At the transition-state theory on rev-vdW-DF2//r2SCAN+rVV10 level, the reaction [C4H7O2]* + HfCp(NMe2)3 → NMe2* + [C4H7O2]Hf(C5H5)(NMe2)2 (HfCp(NMe2)3 = (cyclopentadienyl)tris(dimethylamido)hafnium) at a full inhibitor layer of butanoic acid (bound by nPrCOOH + OH* → C4H7O2* + H2O; 3.4 per nm²) on amorphous SiO$_{2}$ with 4.1 OH/nm² (in-plane cell area 1.45 nm², pressure of the gas 10 Pa) (remark: not checked against measurements; from a constrained structure, not a true saddle; one patch of a glass that a learned potential made; the slab has a lower form; with estimated vibrations) shows a log10(net TOF / s⁻¹) at 150 °C, without competing reactions of -25.1, a log10(net TOF / s⁻¹) at 250 °C, without competing reactions of -21.2 and a log10(net TOF / s⁻¹) at 350 °C, without competing reactions of -18.6.